compound & symmetry & functional & result \\
\hline
Ni9CuAl2 & #123 & r2SCAN & 3d orbital population per Ni atom (occupied states) 8.9; Ni 3d-band center vs. E_F (occupied states) -2.06 eV; 3d orbital population per Cu atom (occupied states) 9.7; Cu 3d-band center vs. E_F (occupied states) -3.09 eV; 3p orbital population per Al atom (occupied states) 2.5; Al 3p-band center vs. E_F (occupied states) -4.37 eV \\
Sr8RhAu2In & P2/m & r2SCAN & 4d orbital population per Rh atom (occupied states) 9.2; Rh 4d-band center vs. E_F (occupied states) -1.66 eV; 5d orbital population per Au atom (occupied states) 9.9; Au 5d-band center vs. E_F (occupied states) -4.85 eV; 5s orbital population per In atom (occupied states) 1.8; In 5s-band center vs. E_F (occupied states) -5.26 eV \\
Ba2Zn5In3 & #115 & r2SCAN & 5p orbital population per Ba atom (occupied states) 6.0; Ba 5p-band center vs. E_F (occupied states) -13.74 eV; 3d orbital population per Zn atom (occupied states) 10; Zn 3d-band center vs. E_F (occupied states) -7.42 eV; 5s orbital population per In atom (occupied states) 1.3; In 5s-band center vs. E_F (occupied states) -5.59 eV \\
HfTaMnFe & #99 & r2SCAN & 5d orbital population per Hf atom (occupied states) 3.2; Hf 5d-band center vs. E_F (occupied states) -2.30 eV; 5d orbital population per Ta atom (occupied states) 4.0; Ta 5d-band center vs. E_F (occupied states) -2.65 eV; 3d orbital population per Mn atom (occupied states) 6.0; Mn 3d-band center vs. E_F (occupied states) -1.48 eV \\
La3Pd4Zn4 & #71 & r2SCAN & 5d orbital population per La atom (occupied states) 2.3; La 5d-band center vs. E_F (occupied states) -2.47 eV; 4f orbital population per La atom (occupied states) 0.2; La 4f-band center vs. E_F (occupied states) -1.96 eV; 4d orbital population per Pd atom (occupied states) 9.4; Pd 4d-band center vs. E_F (occupied states) -3.31 eV \\
La4Sb2AsN2 & #12 & r²SCAN+rVV10 & 5d orbital population per La atom (occupied states) 1.8; La 5d-band center vs. E_F (occupied states) -2.32 eV; 4f orbital population per La atom (occupied states) 0.2; La 4f-band center vs. E_F (occupied states) -1.36 eV; 5s orbital population per Sb atom (occupied states) 1.6; Sb 5s-band center vs. E_F (occupied states) -8.67 eV \\
Ba6N3H2I & #164 & r²SCAN+rVV10 & 5p orbital population per Ba atom (occupied states) 6.0; centre of gravity of the occupied Ba 5p states with respect to the top of the valence band -12.56 eV; 2p orbital population per N atom (occupied states) 4.7; centre of gravity of the occupied N 2p states with respect to the top of the valence band -0.50 eV; 1s orbital population per H atom (occupied states) 1.6; centre of gravity of the occupied H 1s states with respect to the top of the valence band -2.82 eV \\
Sc2TiNi4Si4 & Immm & r2SCAN & 3d orbital population per Sc atom (occupied states) 2.0; Sc 3d-band center vs. E_F (occupied states) -2.40 eV; 3d orbital population per Ti atom (occupied states) 3.0; Ti 3d-band center vs. E_F (occupied states) -1.79 eV; 3d orbital population per Ni atom (occupied states) 8.9; Ni 3d-band center vs. E_F (occupied states) -2.38 eV \\
Ca8Bi5As & #82 & r²SCAN+rVV10 & 4p orbital population per As atom (occupied states) 4.9; As 4p-band center vs. E_F (occupied states) -1.49 eV \\
Tl3MnAl2Te6 & #12 & r²SCAN+rVV10 & 5s orbital population per Te atom (occupied states) 1.7; Te 5s-band center vs. E_F (occupied states) -11.15 eV; 5p orbital population per Te atom (occupied states) 4.4; Te 5p-band center vs. E_F (occupied states) -2.63 eV \\
Sr3LaCu2O8 & #38 & r2SCAN & 5d orbital population per La atom (occupied states) 1.2; La 5d-band center vs. E_F (occupied states) -2.80 eV; 4f orbital population per La atom (occupied states) 0.2; La 4f-band center vs. E_F (occupied states) -2.03 eV; 3d orbital population per Cu atom (occupied states) 8.9; Cu 3d-band center vs. E_F (occupied states) -3.80 eV \\
CsRbPbF6 & #149 & r2SCAN & 5p orbital population per Cs atom (occupied states) 6.0; centre of gravity of the occupied Cs 5p states with respect to the top of the valence band -3.90 eV; 4p orbital population per Rb atom (occupied states) 6.0; centre of gravity of the occupied Rb 4p states with respect to the top of the valence band -6.35 eV; 6s orbital population per Pb atom (occupied states) 0.8; centre of gravity of the occupied Pb 6s states with respect to the top of the valence band -5.36 eV \\
La2CoB10 & #55 & r2SCAN & 5d orbital population per La atom (occupied states) 1.8; La 5d-band center vs. E_F (occupied states) -4.25 eV; 4f orbital population per La atom (occupied states) 0.2; La 4f-band center vs. E_F (occupied states) -2.53 eV; 3d orbital population per Co atom (occupied states) 7.7; Co 3d-band center vs. E_F (occupied states) -2.25 eV \\
Rb2Sc2PaS6 & #12 & r²SCAN+rVV10 & 3p orbital population per S atom (occupied states) 4.8; centre of gravity of the occupied S 3p states with respect to the top of the valence band -3.71 eV \\
Cs3CaNp2O9 & #156 & r²SCAN+U & 2p orbital population per O atom (occupied states) 4.7; centre of gravity of the occupied O 2p states with respect to the top of the valence band -1.72 eV \\
Sr3Al3Si2 & #63 & r2SCAN & 3p orbital population per Al atom (occupied states) 2.6; Al 3p-band center vs. E_F (occupied states) -2.53 eV; 3p orbital population per Si atom (occupied states) 3.5; Si 3p-band center vs. E_F (occupied states) -2.76 eV \\
La2BiN & #129 & r²SCAN+rVV10 & 6p orbital population per Bi atom (occupied states) 3.8; Bi 6p-band center vs. E_F (occupied states) -1.47 eV; 2p orbital population per N atom (occupied states) 3.9; N 2p-band center vs. E_F (occupied states) -2.47 eV \\
La6Si2SbTe3 & C2/m & r²SCAN+rVV10 & 5p orbital population per Te atom (occupied states) 4.5; Te 5p-band center vs. E_F (occupied states) -3.40 eV \\
Cr2CAs & #166 & r2SCAN & 4p orbital population per As atom (occupied states) 3.6; As 4p-band center vs. E_F (occupied states) -3.71 eV \\
Rh2MnGe & #123 & r2SCAN & 4d orbital population per Rh atom (occupied states) 8.5; Rh 4d-band center vs. E_F (occupied states) -2.99 eV; 3d orbital population per Mn atom (occupied states) 5.5; Mn 3d-band center vs. E_F (occupied states) -3.05 eV; 4s orbital population per Ge atom (occupied states) 1.4; Ge 4s-band center vs. E_F (occupied states) -9.94 eV \\
TaNiZn & #189 & r2SCAN & 5d orbital population per Ta atom (occupied states) 4.4; Ta 5d-band center vs. E_F (occupied states) -2.65 eV; 3d orbital population per Ni atom (occupied states) 8.8; Ni 3d-band center vs. E_F (occupied states) -2.42 eV; 3d orbital population per Zn atom (occupied states) 9.9; Zn 3d-band center vs. E_F (occupied states) -7.57 eV \\
Fr3Cd2Cl7 & #139 & r²SCAN+rVV10 & 4d orbital population per Cd atom (occupied states) 10; centre of gravity of the occupied Cd 4d states with respect to the top of the valence band -6.57 eV; 3p orbital population per Cl atom (occupied states) 5.7; centre of gravity of the occupied Cl 3p states with respect to the top of the valence band -1.05 eV \\
Hf2ZrBi & #11 & r2SCAN & 6p orbital population per Bi atom (occupied states) 3.7; Bi 6p-band center vs. E_F (occupied states) -3.69 eV \\
HfNiZn5 & #123 & r2SCAN & 5d orbital population per Hf atom (occupied states) 4.1; Hf 5d-band center vs. E_F (occupied states) -2.03 eV; 3d orbital population per Ni atom (occupied states) 9.1; Ni 3d-band center vs. E_F (occupied states) -1.83 eV; 3d orbital population per Zn atom (occupied states) 10; Zn 3d-band center vs. E_F (occupied states) -7.21 eV \\